Calculated properties

Task: estimate the DFT-HSE06 result for Si on Hf's site next to interstitial Cu in monoclinic HfO2 (space group P21/c) (charge 0, spin 1/2, about C1 symmetry, nucleus: Cu with 5 O at 2.02 to 2.23 Å, 1 Si at 2.16 Å and 2 Hf at 2.71 to 2.81 Å, part of the defect and with the most spin) (remark: transition-metal guests' couplings missed their lab check; much of the isotropic part may be the PAW potential's error; the orbital term is left out, and may be large).
Answer: Fermi contact contribution to the ⁶³Cu hyperfine coupling 422 MHz